First-principles data

| Crystal | Symmetry | Functional | Result |
|---|---|---|---|
| MgRu6Si5 | Immm, No. 71 | r²SCAN | field gradient Vzz (Mg) 0.24 ×10²¹ V/m²; field gradient's asymmetry (Mg) 0.72; quadrupole coupling size (Mg) 1.16 MHz; highest NQR line (Mg) 0.320 MHz |
| Ba3Pd2Zn4 | C2/m, No. 12 | r²SCAN | colour CIELAB (L*) 81; colour CIELAB (a*) 0.00; colour CIELAB (b*) 9; colour CIELAB (C*) 9 |
| ScPd2Zn | I4/mmm, No. 139 | r²SCAN | colour CIELAB (L*) 75; colour CIELAB (a*) 3; colour CIELAB (b*) 2; colour CIELAB (C*) 4 |
| Fe6AlSn | P4/mmm | r²SCAN | electrons per atom (filled shells, Fe 3d) 6.8; band centre from the Fermi level (filled shells, Fe 3d) -2.68 eV; electrons per atom (filled shells, Al 3p) 2.8; band centre from the Fermi level (filled shells, Al 3p) -3.73 eV; electrons per atom (filled shells, Sn 5s) 1.4; band centre from the Fermi level (filled shells, Sn 5s) -8.91 eV |
| CsH2 | C2/m | r2SCAN with spin–orbit coupling | valence spin splitting 0.00 meV; valence spin splitting coefficient α 0.00 eV Å; conduction spin splitting 0.00 meV; conduction spin splitting coefficient α 0.00 eV Å |
| Ni2PdBi4 | C2/m, No. 12 | r²SCAN | permittivity at 633 nm (ε1) -9.4; permittivity at 633 nm (ε2) 21 |
| CaRu2Sb3 | Cmcm, No. 63 | r²SCAN | resistivity times mean free path along worst axis 48.8 ×10⁻¹⁶ Ω m² |
| Cr3Mn2N | P41 | r²SCAN | resistivity times mean free path along worst axis 98.8 ×10⁻¹⁶ Ω m² |